Simulation summary

## a single Cu adatom at an A step (with a square microfacet), with Sn in every second site of its edge, of Cu(111)
PBEsol results
remark: the same calculation in r2SCAN+rVV10 missed its lab check on barriers; the adatom is metastable, as it's lower once it enters or rearranges the surface; the added element's arrangement is assumed
hop barrier on the terrace at the top of the step: 0.066 eV
Ea for hopping along the step foot: 0.277 eV
Ea for step descent by hopping (initial state at the upper step edge): 0.625 eV
ΔEES for the hopping mechanism, ETS(descent) − ETS(terrace): 0.598 eV
push-out barrier for step descent, from the upper edge: 0.186 eV
excess energy of the exchange-descent transition state over the terrace-diffusion transition state: 0.160 eV